At the r2SCAN+SOC level, A15 V3Sn in Pm-3n shows an electronic density of states near the Fermi level (within about 0.4 eV) of 1.260 states/eV per atom.